We ran DFT-r2SCAN on YBi₃V₄O₁₆ (space group C222, orthorhombic) and found that its C44 is 84.9 GPa, its C55 is 40.2 GPa and its C66 is 40.3 GPa. When La₂Ru₂Zn₂C (space group C2/m, monoclinic) is calculated with DFT-r2SCAN, the C11 is 142 GPa, the C12 is 58.9 GPa, the C13 is 55.2 GPa, the C22 is 127 GPa, the C23 is 78.3 GPa and the C33 is 115 GPa. When Mg₂Pd₂Pt₄B (space group I4/mmm, tetragonal) is calculated with DFT-r2SCAN, the C11 is 307 GPa, the C12 is 132 GPa, the C13 is 139 GPa, the C33 is 247 GPa, the C44 is 60.6 GPa and the C66 is 45.7 GPa. We ran DFT-r2SCAN on MgAu₂F₁₂ (space group C2/c, monoclinic) and found that its C11 is 65.2 GPa, its C12 is 25.4 GPa, its C13 is 18.4 GPa, its C22 is 46.9 GPa, its C23 is 12.6 GPa and its C33 is 43.6 GPa. When SrNb₂V₂O₁₁ (space group R-3m, rhombohedral) is calculated with DFT-r2SCAN, the C11 is 184 GPa, the C12 is 87.1 GPa, the C13 is 61.2 GPa, the C33 is 132 GPa, the C44 is 37.1 GPa and the C14 is 11.9 GPa. We ran DFT-r2SCAN on Cr₂Se₃ (space group C2/m, monoclinic) and found that its C44 is 43.8 GPa, its C55 is 39.5 GPa, its C66 is 41.1 GPa, its C15 is 11.2 GPa, its C25 is -4.6 GPa and its C35 is -5.8 GPa. We ran DFT-r2SCAN on monoclinic perovskite BiScO₃ and found that its C46 is 5.3 GPa. When C₈H₆N₆O₅ (space group P-1, triclinic) is calculated with r2SCAN+rVV10, the C11 is 20.9 GPa, the C12 is 6.8 GPa, the C13 is 12.2 GPa, the C22 is 36.2 GPa, the C23 is 11.7 GPa and the C33 is 15.7 GPa. We ran r2SCAN+rVV10 on PtGeO₄ (space group C2/m, monoclinic) and found that its C11 is 75.4 GPa, its C12 is 53.6 GPa, its C13 is 95.3 GPa, its C22 is 386 GPa, its C23 is 71.2 GPa and its C33 is 280 GPa. When C₇H₅LaO₇S (space group P-1, triclinic) is calculated with r2SCAN+rVV10, the C45 is 8.4 GPa, the C46 is -0.4 GPa and the C56 is 6.5 GPa. When TiNb₆In (space group Pm-3, cubic) is calculated with DFT-r2SCAN, the C11 is 238 GPa, the C12 is 125 GPa and the C44 is 47.8 GPa. We ran DFT-r2SCAN on NbWB₂ (space group Pmc2₁, orthorhombic) and found that its C11 is 573 GPa, its C12 is 182 GPa, its C13 is 204 GPa, its C22 is 530 GPa, its C23 is 207 GPa and its C33 is 539 GPa. When ScInO₃ (space group R-3, rhombohedral) is calculated with DFT-r2SCAN, the C11 is 313 GPa, the C12 is 159 GPa, the C13 is 120 GPa, the C33 is 248 GPa, the C44 is 77.6 GPa and the C14 is 9.5 GPa. We ran DFT-r2SCAN on Ba₂Zr₃O₈ (space group C2/m, monoclinic) and found that its C46 is -1.6 GPa. When MgPt₇ (space group Fm-3m, cubic) is calculated with DFT-r2SCAN, the C11 is 316 GPa, the C12 is 204 GPa and the C44 is 87.1 GPa. We ran DFT-r2SCAN on Mg₅ZrZn₆ (space group Cmmm, orthorhombic) and found that its C11 is 135 GPa, its C12 is 10.2 GPa, its C13 is 58.1 GPa, its C22 is 121 GPa, its C23 is 59.2 GPa and its C33 is 78.8 GPa. We ran DFT-r2SCAN on ZnInF₆ (space group R-3, rhombohedral) and found that its C11 is 49.6 GPa, its C12 is -3.5 GPa, its C13 is 27.9 GPa, its C33 is 81.3 GPa, its C44 is 43.1 GPa and its C14 is -20.1 GPa. When Mo₃Al₂Si₄ (space group C2, monoclinic) is calculated with DFT-r2SCAN, the C11 is 396 GPa, the C12 is 87.2 GPa, the C13 is 101 GPa, the C22 is 376 GPa, the C23 is 101 GPa and the C33 is 452 GPa. When Sr₂In₂Ga (space group C2/m, monoclinic) is calculated with DFT-r2SCAN, the C44 is 35.1 GPa, the C55 is 23.6 GPa, the C66 is 22.4 GPa, the C15 is -5.3 GPa, the C25 is 7.7 GPa and the C35 is -3.7 GPa. When FeV(PO₄)₂F₂ (space group P-1, triclinic) is calculated with r2SCAN+U, the C24 is 26.9 GPa, the C25 is 14.7 GPa, the C26 is 39.9 GPa, the C34 is 9.4 GPa, the C35 is -10.2 GPa and the C36 is 30.4 GPa. When YCu4Si2 (space group Cmmm) is calculated with DFT-r2SCAN, the C44 is 89.1 GPa, the C55 is 48.1 GPa and the C66 is 92.4 GPa. We ran DFT-r2SCAN on MgZr₂Cu₆ (space group P6/mmm, hexagonal) and found that its C11 is 197 GPa, its C12 is 110 GPa, its C13 is 83.3 GPa, its C33 is 112 GPa and its C44 is 34.8 GPa. We ran r2SCAN+rVV10 on CuInHfTe₂Se (space group Cmcm, orthorhombic) and found that its C11 is 88.8 GPa, its C12 is 26.0 GPa, its C13 is 13.9 GPa, its C22 is 59.6 GPa, its C23 is 16.9 GPa and its C33 is 115 GPa. We ran r2SCAN+rVV10 on Cs₃Ba₂US₆ (space group C2/m, monoclinic) and found that its C46 is 6.7 GPa. We ran DFT-r2SCAN on Ti₅Si₃B (space group P6₃/mcm, hexagonal) and found that its C11 is 336 GPa, its C12 is 85.5 GPa, its C13 is 78.0 GPa, its C33 is 290 GPa and its C44 is 121 GPa. When ZnAs (space group P-1, triclinic) is calculated with DFT-r2SCAN, the C45 is -7.2 GPa, the C46 is 0.8 GPa and the C56 is 4.9 GPa. We ran DFT-r2SCAN on Zr₃CoNiRhAl₃ (space group P-6, hexagonal) and found that its C11 is 229 GPa, its C12 is 80.0 GPa, its C13 is 133 GPa, its C33 is 178 GPa and its C44 is 97.2 GPa. When Ti₃Ni₂Rh₂As₄ (space group Pm, monoclinic) is calculated with DFT-r2SCAN, the C46 is 1.0 GPa. We ran DFT-r2SCAN on CrNi3P4 (space group Pm) and found that its C46 is 8.4 GPa. We ran DFT-r2SCAN on Ho₂Ru₃Ge₅ (space group Ibam, orthorhombic) and found that its C11 is 270 GPa, its C12 is 101 GPa, its C13 is 84.4 GPa, its C22 is 274 GPa, its C23 is 103 GPa and its C33 is 242 GPa. When BaAl4O7 (space group C2/c) is calculated with DFT-r2SCAN, the C44 is 53.9 GPa, the C55 is 47.0 GPa, the C66 is 33.4 GPa, the C15 is 6.0 GPa, the C25 is -0.6 GPa and the C35 is 3.2 GPa. We ran DFT-r2SCAN on Pd2RhGe (space group Fmmm) and found that its C44 is 50.5 GPa, its C55 is 61.0 GPa and its C66 is 65.4 GPa.